DFT results

TaNb₃V₂C₃ (space group P3m1, no. 156) / PET-MAD-S 1.6 (machine-learned potential) / single-crystal elastic constant C44 32.17 GPa / ν_VRH 0.354 / longitudinal sound velocity vl (polycrystalline) 5.870 km/s / polycrystalline shear wave velocity 2.787 km/s / θD^el 396.7 K
SrAg2SnSi (space group I4mm) / PET-OMAD-S (machine-learned potential) / single-crystal elastic constant C44 37.34 GPa / ν_VRH 0.301 / longitudinal sound velocity vl (polycrystalline) 3.966 km/s / polycrystalline shear wave velocity 2.114 km/s / θD^el 250.9 K
BeZnGe2Sb4 (space group I-4) / SevenNet-l3i5 (machine-learned potential) / single-crystal elastic constant C44 17.28 GPa / ν_VRH 0.342 / longitudinal sound velocity vl (polycrystalline) 3.250 km/s / polycrystalline shear wave velocity 1.592 km/s / θD^el 177.4 K
CdHg4SSe4 (space group I-4m2) / PET-OMAD-S (machine-learned potential) / single-crystal elastic constant C44 21.09 GPa / ν_VRH 0.377 / longitudinal sound velocity vl (polycrystalline) 3.059 km/s / polycrystalline shear wave velocity 1.359 km/s / θD^el 150.4 K
LaAlSi (space group I4₁md, no. 109) / DFT (PBEsol) / single-crystal elastic constant C44 68.19 GPa / ν_VRH 0.219 / longitudinal sound velocity vl (polycrystalline) 5.825 km/s / polycrystalline shear wave velocity 3.495 km/s / θD^el 409.5 K
MoGa₂Al (space group I4/mmm, no. 139) / hybrid DFT (HSE06) / single-crystal elastic constant C44 78.31 GPa
LuYPd₄Al₂ (space group P6̄m2, no. 187) / PET-OMat-S (machine-learned potential) / single-crystal elastic constant C44 37.63 GPa / ν_VRH 0.332 / longitudinal sound velocity vl (polycrystalline) 4.376 km/s / polycrystalline shear wave velocity 2.197 km/s / θD^el 276.4 K
ScIn3O6 (space group R3) / SevenNet-0 (machine-learned potential) / single-crystal elastic constant C44 56.32 GPa / ν_VRH 0.338 / longitudinal sound velocity vl (polycrystalline) 6.096 km/s / polycrystalline shear wave velocity 3.015 km/s / θD^el 428.8 K
WMoTiC3 (space group P-6) / PET-OMat-S (machine-learned potential) / single-crystal elastic constant C44 137.9 GPa / ν_VRH 0.266 / longitudinal sound velocity vl (polycrystalline) 7.356 km/s / polycrystalline shear wave velocity 4.154 km/s / θD^el 628.5 K
CdHgZn₂S₄ (space group P3m1, no. 156) / Stillinger-Weber (force field) / single-crystal elastic constant C44 27.42 GPa / ν_VRH 0.323 / longitudinal sound velocity vl (polycrystalline) 4.879 km/s / polycrystalline shear wave velocity 2.492 km/s / θD^el 295.6 K
Hf₂SnS₄Se₂ (space group P3̄m1, no. 164) / MACE-MPA-0+D3(BJ) (machine-learned potential) / single-crystal elastic constant C44 7.48 GPa / ν_VRH 0.240
K2PtCl6-type K₂RuBr₆ / DFT (PBEsol) / single-crystal elastic constant C44 9.13 GPa / largest local magnetic moment (spin contribution) 1.321 μB / ν_VRH 0.321 / longitudinal sound velocity vl (polycrystalline) 2.448 km/s / polycrystalline shear wave velocity 1.256 km/s / θD^el 136.1 K